{"compound": "HfZrO4", "space_group": "Pmmn", "method": "PBEsol", "calculated band gap [eV]": 4.06}
{"compound": "(112̄0)-oriented trigonal MgZnSe₂ surface", "space_group": "P3m1, No. 156", "system": "slab thickness = 6.1 Å", "method": "HSE06@PBE", "calculated band gap [eV]": 3.46}
{"compound": "AgAl3", "space_group": "C2/m", "system": "(010) surface, 8.9 Å film", "method": "PBE+D3(BJ)", "calculated band gap [eV]": 0.00}
{"compound": "monoclinic TaZrTe₂S₂", "space_group": "P2/m, No. 10", "method": "PBEsol", "calculated band gap [eV]": 0.00}